Crystal, Space group, Case, Theory, Remark, Result
bare Mo(110), -, "band of the antisymmetric N-H stretch of NH2 bonded to two Mo (one mode per cell) at the reacting site before the step NH2* → NH* + H* (earlier: NH2 is adsorbed alone), 1.1 nm² cell", r²SCAN+rVV10, such values missed their lab check in r2SCAN+rVV10, harmonic wavenumber 3491 cm-1; anharmonic wavenumber (Morse estimate) 3323 cm-1; harmonic wavenumber with D in place of H 2572 cm-1
bare Ir(111), -, "gain peak (mostly the C-O stretch of CO bonded to three Ir) in the infrared difference spectrum (after less before, reacting groups only, field normal to the surface, 20 cm-1 line width) of the step CoCp(CO)2 → Co(C5H5)(CO)* + CO*, 1.0 nm² cell", r²SCAN+rVV10, such values missed their lab check in r2SCAN+rVV10; the product may have lower forms, harmonic wavenumber 1726 cm-1
GaN, -, "P–P complex (PN–PN), charge +2, Cs symmetry, local vibrational mode: the 3rd highest of 4, in a phonon gap", HSE06 at r²SCAN's lattice, "its lab check passed, but had no case like this", harmonic wavenumber 442 cm-1
bare rhodium (111) substrate, -, "band of the skeletal bend at CH bonded to two C and Ru (mixed with the skeletal bend at Ru bonded to five C and three Rh; bend of CH bonded to two C and Ru; the higher in wavenumber of 2 such; 2 modes per cell) at the reacting site after the step RuCp2 → Ru(C5H5)* + C5H5*, 1.0 nm² per periodic cell", rev-vdW-DF2, such values missed their lab check in r2SCAN+rVV10; the product may have lower forms, harmonic wavenumber (intensity-weighted mean) 801 cm-1
Q³ α-cristobalite SiO2(101) surface (4.9 SiOH nm⁻²), -, "band of the O-C stretch of CH3 bonded to O (the higher in wavenumber of 2 such; 2 modes per cell) at the reacting site after the step Hf-O-H* + Ti(OMe)4 → Hf-O-Ti(OMe)3* + MeOH (earlier: HfCl4 binds at O-H and loses Cl as HCl, then H2O replaces the grafted group's Cl with OH, releasing HCl (three times)), 1.6 nm² per periodic cell", GGA-PBEsol, such values missed their lab check in r2SCAN+rVV10; the product may have lower forms, harmonic wavenumber (intensity-weighted mean) 1170 cm-1
β-Si3N4(0001) covered with NH2 (6.0 nm⁻²) and NH (6.0 nm⁻²), -, "band of the symmetric C-H stretch of CH3 bonded to N (mixed with the C-H stretch of CH3 bonded to N; 2 modes per cell) at the reacting site after the step N-H* + Mo(NtBu)2(NMe2)2 → N-Mo(NtBu)2(NMe2)* + HNMe2, 1.5 nm² per periodic cell", rev-vdW-DF2, such values missed their lab check in r2SCAN+rVV10; the product may have lower forms, harmonic wavenumber (intensity-weighted mean) 2851 cm-1
H-terminated Ge(100)-(2×1) (one H per dimer atom), -, "band of the rock of CH3 bonded to C (mixed with the skeletal bend at N bonded to two C and Hf; skeletal bend at Hf bonded to Ge and three N; the 3rd highest in wavenumber of 3 such; 2 modes per cell) at the reacting site after the step Ge-H* + Hf(NEtMe)4 → Ge-Hf(NEtMe)3* + HNEtMe, 1.3 nm² per periodic cell", rev-vdW-DF2, the product may have lower forms, harmonic wavenumber (intensity-weighted mean) 432 cm-1
hydroxylated monoclinic HfO2(-111) slab carrying 2.3 bridging and 2.3 terminal OH groups per square nanometer, -, "band of the skeletal bend at CH bonded to two C and Ru (mixed with the antisymmetric Ru-C stretch of CH bonded to two C and Ru; one mode per cell) at the reacting site after the step O-H* + Ru(EtCp)(dmpd) → O-Ru(EtCp)* + Hdmpd (dmpd = 2,4-dimethylpentadienyl), 1.3 nm² per periodic cell", GGA-PBEsol, such values missed their lab check in r2SCAN+rVV10; the product may have lower forms, harmonic wavenumber 571 cm-1
bare ruthenium (0001) substrate, -, "band of the wag of CH2 bonded to C and Ru (one mode per cell) at the reacting site after the step Pt(MeCp)Me3 → C9H15Pt* + H* (Pt(MeCp)Me3 dissociates at a C-H bond of the ring's methyl), 1.0 nm² per periodic cell", r²SCAN+rVV10, such values missed their lab check in r2SCAN+rVV10; the product may have lower forms, harmonic wavenumber 930 cm-1; harmonic wavenumber with D in place of H 741 cm-1
diamond (C), -, "Sn–C complex (Sn_C–C_i), charge +1, Cs symmetry, further mode above the host's phonon bands: the 3rd highest of 4 calculated, largest on a C with 4 C as neighbours", r²SCAN, "the defect has a further local mode, which wasn't calculated", harmonic wavenumber 1425 cm-1
GaP, -, "O–O complex (OP–OP), charge +2, C2v symmetry, local vibrational mode: the highest of 6 found about its light atoms, shared by the defect's O and O", RPBE at r²SCAN's lattice, -, "harmonic wavenumber (64-site cell, one k-point) 423 cm-1"
InP, -, "Si–vacancy complex (SiIn–VIn), charge -1, C1 symmetry, local vibrational mode: the 2nd highest of 7", HSE06 at r²SCAN's lattice, -, "harmonic wavenumber (64-site cell, one k-point) 408 cm-1"
α-Al2O3, -, "C–Si complex (CAl–SiAl), charge -1, C1 symmetry, local vibrational mode: the highest of 5", PBEsol at r²SCAN's lattice, "its lab check passed, but had no case like this", harmonic wavenumber 1145 cm-1
cubic Y2O3, Ia-3, "N on O's site next to N on O's site, charge +1, C2 symmetry, local vibrational mode: the only one, mainly a stretch of N-N", PBEsol at r²SCAN's lattice, "its lab check passed, but had no case like this", harmonic wavenumber 1086 cm-1
quartz-type GeO2, -, "vacancy–H complex (V_Ge–H_i), charge -3, C1 symmetry, local vibrational mode: the highest of 3, mainly a stretch of O-H", r²SCAN, "rough, as the stretch pulls hard on its neighbours", "harmonic wavenumber 2237 cm-1; harmonic wavenumber (72-site cell, one k-point) 2212 cm-1; harmonic wavenumber (D in place of the defect's H) 1658 cm-1; harmonic wavenumber (¹⁸O in place of ¹⁶O at an O 1.05 Å from the defect's H) 2226 cm-1"
amorphous InGaZnO4 with 6.9 OH per nm², -, "band of the bend of OH bonded to Ga (the lower in wavenumber of 2 such; one mode per cell) at the reacting site before the step O-HfCl3* + H2O → O-HfCl2(OH)* + HCl (earlier: HfCl4 binds at O-H and loses Cl as HCl), 1.2 nm² cell", rev-vdW-DF2, "such values missed their lab check in r2SCAN+rVV10; one small patch, and a learned potential made the glass; other bonds also changed, which the equation doesn't show", harmonic wavenumber 842 cm-1
AlN(10-10) with 1 ML NH2 atop surface Al and 1 ML H atop surface N (one per site), -, "band of the scissor of NH2 bonded to Hf (2 modes per cell) at the reacting site after the step N-H* + N-Hf(NH2)3* → (N)2Hf(NH2)2* + NH3 (earlier: HfCl4 binds at N-H and loses Cl as HCl, then NH3 replaces the grafted group's Cl with NH2, releasing HCl (three times)), 0.9 nm² per periodic cell", GGA-PBEsol, the product may have lower forms, harmonic wavenumber (intensity-weighted mean) 1459 cm-1
clean hexagonal La2O3(0001), -, "band of the Hf-Cl stretch of Cl bonded to Hf and La (one mode per cell) at the reacting site after the step HfCl4 → HfCl3* + Cl*, 1.2 nm² per periodic cell", rev-vdW-DF2, "such values missed their lab check in r2SCAN+rVV10; other bonds also changed, which the equation doesn't show; the product may have lower forms", harmonic wavenumber 302 cm-1
GaAs, -, "Ga–Li complex (Ga_As–Li_i), charge 0, Cs but nearly C3v symmetry, local vibrational mode: the 3rd highest of 4", PBEsol at r²SCAN's lattice, -, "harmonic wavenumber (64-site cell, one k-point) 353 cm-1"
wurtzite ZnO, P63mc, "N on O's site next to interstitial Li, charge 0, Cs symmetry, local vibrational mode: the 3rd highest of 6, mainly a stretch of Zn-N", HSE06 at r²SCAN's lattice, "its lab check passed, but had no case like this; may lie within the host's longitudinal optical band", harmonic wavenumber 621 cm-1
hydroxyl-covered monoclinic ZrO2(-111) with 4.5 bridged OH groups per nm², -, "band of the Hf-O stretch of O bonded to Hf and three Zr (mixed with the Zr-O stretch of O bonded to Hf and three Zr; Zr-O stretch of O bonded to Hf and Zr; one mode per cell) at the reacting site before the step O-H* + O-HfCl3* → (O)2HfCl2* + HCl (earlier: HfCl4 binds at O-H and loses Cl as HCl), 1.3 nm² per periodic cell", GGA-PBEsol, "such values missed their lab check in r2SCAN+rVV10; less sure, as it couples to atoms that were held", harmonic wavenumber 521 cm-1
"Si(100)-(2×1), with one H on each dimer atom", -, "band of the Si-C stretch of CH bonded to two C and Si (mixed with the motion of the slab's own bonds; one mode per cell) at the reacting site after the step Si-H* + CoCp2 → Si-C5H5* + CoH(C5H5), 1.2 nm² cell", rev-vdW-DF2, "the product may have lower forms; less sure, as it couples to atoms that were held", harmonic wavenumber 441 cm-1
4H-SiC, P63mc, "Mg on Si's site, 4H polytype, charge +1, C3v symmetry, local vibrational mode: the 2nd highest of 3, mostly of atoms other than the defect's Mg, degenerate, in a phonon gap", r²SCAN, "its lab check passed, but had no case like this", harmonic wavenumber 652 cm-1
"zinc-blende ZnS(110) with 1 ML of H2S (one per surface Zn), one-third dissociated into SH and H", -, "band of the scissor of SH2 bonded to Zn (2 modes per cell) at the reacting site after the step S-H* + HfCl4 → S-HfCl3* + HCl, 1.2 nm² per periodic cell", GGA-PBEsol, the product may have lower forms, harmonic wavenumber (intensity-weighted mean) 1087 cm-1